DFT results

[rigid-ion Morse (force field)] trigonal barium zirconium tin oxide (Ba3Zr2SnO9) (space group P-3m1, no. 164): atomic volume = 14.5 A^3/atom
[B3PW91] monoclinic barium strontium lead selenide (Ba2SrPbSe4) (space group P2/m, no. 10), +1.5% (001) biaxial strain: calculated E_g^dir = 3.329 eV